Calculated properties

DFT-PBE predicts that TbHfF7 (Imma) has a mass density of 4.04 g/cm3 and a ΔE vs. competing phases of 101 meV atom⁻¹.

DFT-r2SCAN predicts that P-AuBr has a mass density of 7.85 g/cm3, a ΔE vs. competing phases of -22 meV atom⁻¹ and a cohesive energy of the solid of 2.54 eV per atom. In the lab, AuBr (phase not stated) shows a density of 7.9 g/cm³ and a cohesive energy of 494 kJ/mol (heats of formation).

DFT-r2SCAN predicts that Ag₂CuNbSe₄ (I222) has a mass density of 5.79 g/cm3, a ΔE vs. competing phases of 29 meV atom⁻¹ and a cohesive energy of the solid of 3.78 eV per atom.

r²SCAN+D4 gives (NS2Cl2)(BCl4) (Cm) a mass density of 2.07 g/cm3 and a ΔE vs. competing phases of 89 meV atom⁻¹.

r²SCAN+rVV10 predicts that ScAlCO (P6₃mc) has a mass density of 3.60 g/cm3, a ΔE vs. competing phases of -37 meV atom⁻¹ and a cohesive energy of the solid of 6.59 eV per atom.

DFT-r2SCAN gives YSc₂Si₂ (P4/mbm) a mass density of 3.74 g/cm3, a ΔE vs. competing phases of 172 meV atom⁻¹, a cohesive energy of the solid of 4.97 eV per atom and a density of states at the Fermi level of 0.78 per eV per atom.

DFT-PBE gives RbCrF₃ (I4/mcm) a mass density of 3.95 g/cm3, a ΔE vs. competing phases of 113 meV atom⁻¹ and a cohesive energy of the solid of 4.16 eV per atom.

r²SCAN+U gives BaFe₂O₄ (Imm2) a mass density of 4.69 g/cm3. Experimentally, BaFe2O4 (hexagonal, P63/mmc) has a density of 4.78 g/cm³ (298 K, X-ray).

DFT-r2SCAN predicts that Ba₃CoNb₂O₉ (P3̄m1) has a mass density of 6.48 g/cm3, a ΔE vs. competing phases of -38 meV atom⁻¹ and a cohesive energy of the solid of 6.24 eV per atom.

DFT-r2SCAN gives ordered Ba₀.₅Sr₀.₅ThO₃ (R3) a mass density of 7.27 g/cm3, a ΔE vs. competing phases of 58 meV atom⁻¹ and a cohesive energy of the solid of 6.89 eV per atom.

DFT-r2SCAN predicts that Na2Ca3Ta2O9 (R32) has a mass density of 4.98 g/cm3, a ΔE vs. competing phases of 96 meV atom⁻¹ and a cohesive energy of the solid of 6.09 eV per atom.

DFT-r2SCAN gives Li₄Cu₇S₇ (P3m1) a mass density of 4.16 g/cm3, a ΔE vs. competing phases of 37 meV atom⁻¹, a cohesive energy of the solid of 3.66 eV per atom and a density of states at the Fermi level of 0.43 per eV per atom.

r²SCAN+U predicts that CeBr₃ (P6₃/m) has a mass density of 5.03 g/cm3 and a ΔE vs. competing phases of -245 meV atom⁻¹. Experimentally, CeBr3 (P63/m) has a density of 5.21 g/cm³.

r²SCAN+rVV10 predicts that K₂LaBiSe₄ (P2/m) has a mass density of 4.98 g/cm3, a ΔE vs. competing phases of 3 meV atom⁻¹ and a cohesive energy of the solid of 3.94 eV per atom.

r²SCAN+rVV10 predicts that Cs2LiScCl6 (Fm-3m) has a mass density of 3.35 g/cm3, a ΔE vs. competing phases of -21 meV atom⁻¹ and a cohesive energy of the solid of 3.99 eV per atom.

r²SCAN+U gives CuMnCrO₄ (P4₁22) a mass density of 5.41 g/cm3.

DFT-r2SCAN gives V₃TeCl₄ (Cm) a mass density of 3.76 g/cm3 and a cohesive energy of the solid of 3.98 eV per atom.

DFT-r2SCAN predicts that EuBrCl (Pnma) has a mass density of 5.51 g/cm3, a ΔE vs. competing phases of -18 meV atom⁻¹ and a cohesive energy of the solid of 4.17 eV per atom.

r²SCAN+rVV10 gives Mn3Rh4Sb3 (P-3m1) a mass density of 9.03 g/cm3, a ΔE vs. competing phases of -4 meV atom⁻¹, a cohesive energy of the solid of 4.72 eV per atom and a density of states at the Fermi level of 0.35 per eV per atom.

r²SCAN+U predicts that MnPd₂F₆ (P312) has a mass density of 5.26 g/cm3 and a ΔE vs. competing phases of 40 meV atom⁻¹.

r²SCAN+rVV10 gives Hg₂MnTe₃ (P3m1) a mass density of 6.95 g/cm3, a ΔE vs. competing phases of 13 meV atom⁻¹ and a cohesive energy of the solid of 2.36 eV per atom.

DFT-r2SCAN predicts that CeMgNi4 (F-43m) has a mass density of 7.86 g/cm3, a ΔE vs. competing phases of -53 meV atom⁻¹, a cohesive energy of the solid of 4.38 eV per atom and a density of states at the Fermi level of 0.28 per eV per atom.

DFT-PBE predicts that BaAl(BO3)(CO3) (R3c) has a mass density of 3.93 g/cm3, a ΔE vs. competing phases of 55 meV atom⁻¹ and a cohesive energy of the solid of 6.26 eV per atom.

DFT-r2SCAN gives K2Ba2OTe2 (I4/mmm) a mass density of 4.07 g/cm3, a ΔE vs. competing phases of 55 meV atom⁻¹ and a cohesive energy of the solid of 3.77 eV per atom.